DFT results

Al(CH₃)₃ adsorbed on the CO-precovered (8.5 nm⁻²), Al/Ni-terminated NiAl(110) surface, simulation cell of 0.94 nm² in the surface plane by r²SCAN+rVV10//rev-vdW-DF2 (remark: a rough estimate, and no saddle) => energy cost of forcing the molecule through the layer, with respect to the gas 1.02 eV
adsorbed Al(C₂H₅)₃ on the aluminum-terminated (001) surface of θ-phase CuAl₂ already carrying 6.2 C₂H₅ per square nanometer, simulation cell of 1.46 nm² in the surface plane by rev-vdW-DF2 (remark: a rough estimate, and no saddle; the path's top lies elsewhere) => energy cost of forcing the molecule through the layer, with respect to the gas 1.09 eV